DFT results

VPO4 in Pnma; r2SCAN+U; conduction-band effective mass along c 3.6 m₀; m_e* along b 13 m₀
Al5La2Zn3 in Ibam; r2SCAN; EFG V_zz (La) 5.31 ×10²¹ V/m²; electric field gradient asymmetry η at the lanthanum nucleus 0.00; size of the La NMR quadrupolar coupling C_Q 26.5 MHz; highest La NQR frequency 5.67 MHz
Sr2As2O7 (strontium diarsenate) in C2/m; r2SCAN; electron effective mass along a direction 5° from [10−1] 0.40 m₀; m_e* along b 0.59 m₀; electron m* at 25° relative to the a–b plane normal 0.60 m₀
Pt4Sn3Sr2Zn in P-4m2; r2SCAN; Pt–Sn nearest-neighbor distance 2.63 angstrom; Pt–Zn nearest-neighbor distance 2.64 angstrom; Sr–Pt nearest-neighbor distance 3.49 angstrom